Calculated properties

amorphous SiCN:H with a hydrogen content of 39 at.% (simulation cell Si36N22C28H54), one Xe atom / r2SCAN+rVV10 (remark: not checked against measurements; the glass is a bond-switching model) / solution energy at the lowest site (from the free gas, negative if bound, median over 5 cells) -0.23 eV / solution energy at the lowest site with zero-point energy (from the free gas, negative if bound, median over 5 cells) -0.22 eV
a-Si:H with 10 at.% H (H12Si108 model), one N2 molecule / PBE0-D3(BJ) on r2SCAN+rVV10 geometries (remark: not checked against measurements; a learned potential made the glass; for the intact gas, which may also react with the glass) / solution energy at the lowest site (from the free gas, negative if bound, median over 5 cells) 0.00 eV
porous organosilicate glass (SiCOH) with two methyl groups to three Si (modelled as Si27C18O45H54), one CO molecule / r2SCAN+rVV10 (remark: not checked against measurements; the glass is a bond-switching model) / solution energy at the lowest site (from the free gas, negative if bound, median over 5 cells) -0.23 eV / solution energy at the lowest site with zero-point energy (from the free gas, negative if bound, median over 5 cells) -0.21 eV
Si4O5N2 glass, one H2O molecule / PBE0-D3(BJ) on r2SCAN+rVV10 geometries (remark: not checked against measurements; a learned potential made the glass; for the intact gas, which may also react with the glass) / solution energy at the lowest site (from the free gas, negative if bound, median over 5 cells) -0.59 eV
Si36O75H6 model of amorphous SiO2 with a 1:6 OH-to-Si ratio, one CO molecule / PBE0-D3(BJ) on r2SCAN+rVV10 geometries (remark: not checked against measurements; the glass is a bond-switching model) / solution energy at the lowest site (from the free gas, negative if bound, median over 5 cells) -0.33 eV
a-C:H with 36 at.% H (modeled as C96H54), one N2 molecule / r2SCAN on r2SCAN+rVV10 geometries (remark: not checked against measurements; the glass is a bond-switching model; for the intact gas, which may also react with the glass) / solution energy at the lowest site (from the free gas, negative if bound, median over 5 cells) -0.04 eV
amorphous Si2N2O, one He atom / r2SCAN+rVV10 (remark: not checked against measurements; a learned potential made the glass) / solution energy at the lowest site (from the free gas, negative if bound, median over 5 cells) 0.01 eV / solution energy at the lowest site with zero-point energy (from the free gas, negative if bound, median over 5 cells) 0.03 eV
fluorosilicate glass (SiOF) with 7% F (modelled as Si36F8O68), one NO molecule / r2SCAN on r2SCAN+rVV10 geometries (remark: not checked against measurements; the glass is a bond-switching model; the search can miss sites where the gas takes an electron or reacts) / solution energy at the lowest site (from the free gas, negative if bound, median over 5 cells) -0.12 eV
hydrogenated amorphous silicon nitride (SiN:H) with 20% H (modelled as Si44N62H26), one CO molecule / r2SCAN on r2SCAN+rVV10 geometries (remark: not checked against measurements; the glass is a bond-switching model; for the intact gas, which may also react with the glass) / solution energy at the lowest site (from the free gas, negative if bound, median over 5 cells) 0.26 eV
TiO2 glass, one Ar atom / r2SCAN+rVV10 (remark: not checked against measurements; a learned potential made the glass) / solution energy at the lowest site (from the free gas, negative if bound, median over 5 cells) 1.04 eV / solution energy at the lowest site with zero-point energy (from the free gas, negative if bound, median over 5 cells) 1.07 eV
Sc2O3 glass, one H2O molecule / r2SCAN+rVV10 (remark: not checked against measurements; a learned potential made the glass; for the intact gas, which may also react with the glass) / solution energy at the lowest site (from the free gas, negative if bound, median over 5 cells) -0.18 eV / solution energy at the lowest site with zero-point energy (from the free gas, negative if bound, median over 5 cells) -0.10 eV
organosilicate glass (SiCOH) with one methyl group to each Si (modelled as Si22C22O33H66), one Ar atom / PBE0-D3(BJ) on r2SCAN+rVV10 geometries (remark: not checked against measurements; the glass is a bond-switching model) / solution energy at the lowest site (from the free gas, negative if bound, median over 5 cells) -0.16 eV
Al2O3 glass, one H2O molecule / r2SCAN on r2SCAN+rVV10 geometries (remark: not checked against measurements; a learned potential made the glass; for the intact gas, which may also react with the glass) / solution energy at the lowest site (from the free gas, negative if bound, median over 5 cells) -0.63 eV
non-crystalline silicon oxycarbide containing 9 atom % C but no H (simulation cell Si42C10O64), one CO molecule / PBE0-D3(BJ) on r2SCAN+rVV10 geometries (remark: not checked against measurements; the glass is a bond-switching model; for the intact gas, which may also react with the glass) / solution energy at the lowest site (from the free gas, negative if bound, median over 5 cells) -0.35 eV
Al3O3N glass, one H2O molecule / r2SCAN+rVV10 (remark: not checked against measurements; a learned potential made the glass; for the intact gas, which may also react with the glass) / solution energy at the lowest site (from the free gas, negative if bound, median over 5 cells) -0.22 eV / solution energy at the lowest site with zero-point energy (from the free gas, negative if bound, median over 5 cells) -0.09 eV
Si3N4 glass, one He atom / rev-vdW-DF2 on r2SCAN+rVV10 geometries (remark: not checked against measurements; a learned potential made the glass) / solution energy at the lowest site (from the free gas, negative if bound, median over 5 cells) 0.14 eV
amorphous SiO2, one HCl molecule / rev-vdW-DF2 on r2SCAN+rVV10 geometries (remark: not checked against measurements; a learned potential made the glass) / solution energy at the lowest site (from the free gas, negative if bound, median over 5 cells) -0.38 eV
amorphous SiCN:H with a hydrogen content of 21 at.% (simulation cell Si46N32C26H28), one NH3 molecule / r2SCAN on r2SCAN+rVV10 geometries (remark: not checked against measurements; the glass is a bond-switching model; for the intact gas, which may also react with the glass; in some cells counted from a lower form of the glass) / solution energy at the lowest site (from the free gas, negative if bound, median over 5 cells) -0.47 eV
Al2SiO5 glass, one Ar atom / rev-vdW-DF2 on r2SCAN+rVV10 geometries (remark: not checked against measurements; a learned potential made the glass; in some cells counted from a lower form of the glass) / solution energy at the lowest site (from the free gas, negative if bound, median over 5 cells) 0.40 eV
OSG (SiCOH) with one methyl group per three Si atoms (modeled as Si30C10O55H30), one CO molecule / rev-vdW-DF2 on r2SCAN+rVV10 geometries (remark: not checked against measurements; the glass is a bond-switching model; in some cells a lower site may be missing) / solution energy at the lowest site (from the free gas, negative if bound, median over 5 cells) -0.24 eV
HfO2 glass, one H2 molecule / PBE0-D3(BJ) on r2SCAN+rVV10 geometries (remark: not checked against measurements; a learned potential made the glass; for the intact gas, which may also react with the glass) / solution energy at the lowest site (from the free gas, negative if bound, median over 5 cells) 0.13 eV
InGaZnO4 glass, one H2 molecule / r2SCAN+rVV10 (remark: not checked against measurements; a learned potential made the glass; for the intact gas, which may also react with the glass; in some cells the energy may include a settling of the glass) / solution energy at the lowest site (from the free gas, negative if bound, median over 5 cells) 0.19 eV / solution energy at the lowest site with zero-point energy (from the free gas, negative if bound, median over 5 cells) 0.32 eV
borophosphosilicate glass with three B and two P to 14 Si (modelled as Si28B6P4O75), one Xe atom / r2SCAN+rVV10 (remark: not checked against measurements; the glass is a bond-switching model) / solution energy at the lowest site (from the free gas, negative if bound, median over 5 cells) -0.13 eV / solution energy at the lowest site with zero-point energy (from the free gas, negative if bound, median over 5 cells) -0.12 eV
amorphous sp²-bonded BN, one Ar atom / r2SCAN+rVV10 (remark: not checked against measurements; the glass is a bond-switching model; in some cells counted from a lower form of the glass) / solution energy at the lowest site (from the free gas, negative if bound, median over 5 cells) -0.28 eV / solution energy at the lowest site with zero-point energy (from the free gas, negative if bound, median over 5 cells) -0.26 eV
amorphous phosphosilicate with a 1:8 phosphorus-to-silicon atom ratio (represented by Si32P4O74), one H2O molecule / rev-vdW-DF2 on r2SCAN+rVV10 geometries (remark: not checked against measurements; the glass is a bond-switching model) / solution energy at the lowest site (from the free gas, negative if bound, median over 5 cells) -0.50 eV
organosilicate glass (SiCOH) with CH2 as a quarter of its bridges (modelled as Si32C16O48H32), one Kr atom / rev-vdW-DF2 on r2SCAN+rVV10 geometries (remark: not checked against measurements; the glass is a bond-switching model) / solution energy at the lowest site (from the free gas, negative if bound, median over 5 cells) -0.29 eV
amorphous SiBCN with 8 at.% H (Si28B24N54C8H10 model), one Kr atom / r2SCAN on r2SCAN+rVV10 geometries (remark: not checked against measurements; the glass is a bond-switching model; in some cells counted from a lower form of the glass) / solution energy at the lowest site (from the free gas, negative if bound, median over 5 cells) 0.00 eV
HfSiO4 glass, one N2 molecule / r2SCAN+rVV10 (remark: not checked against measurements; a learned potential made the glass) / solution energy at the lowest site (from the free gas, negative if bound, median over 5 cells) -0.34 eV / solution energy at the lowest site with zero-point energy (from the free gas, negative if bound, median over 5 cells) -0.31 eV
ZrO2 glass, one Kr atom / r2SCAN+rVV10 (remark: not checked against measurements; a learned potential made the glass) / solution energy at the lowest site (from the free gas, negative if bound, median over 5 cells) 1.94 eV / solution energy at the lowest site with zero-point energy (from the free gas, negative if bound, median over 5 cells) 1.97 eV